Calculated properties

## an isolated pair of neutral Rh atoms, lowest electronic state found, relative to the separate atoms
scalar-relativistic LDA results
remark: not checked against measurements
E_int at R = 1.4 Å: 22.23 eV
E_int at R = 1.5 Å: 11.09 eV
E_int at R = 1.6 Å: 4.097 eV
E_int at R = 1.8 Å: -2.481 eV
E_int at R = 2 Å: -4.300 eV
E_int at R = 2.2 Å: -4.704 eV

## individual Ar atom on a defect-free, free-standing trigonal prismatic (1H) MoSe2 monolayer
rev-vdW-DF2 on r2SCAN+rVV10 geometries results
remark: r2SCAN+rVV10 missed its lab check on the few such cases measured
physisorption energy E_phys (negative if exothermic): -0.085 eV

## single Au adatom on free-standing pristine monolayer 1H-MoS2 under 6% biaxial tensile strain
RPBE on r2SCAN+rVV10 geometries results
remark: the same calculation in r2SCAN+rVV10 missed its lab check
binding energy at the most stable site, relative to the free atom (positive = bound): 0.31 eV
ETS (through-sheet penetration, free atom = 0): 2.11 eV

## octahedral-to-trigonal-bipyramidal coordination change from singlet [ZnF(H2O)5]⁺ to singlet [ZnF(H2O)4]⁺ in water, H₂O(l) used to balance the equation
PBE0-D3(BJ)/SMD//B3LYP-D4 with no outer waters results
remark: not checked against measurements
standard free energy change ΔG° at 25 °C: 0.7 kJ mol⁻¹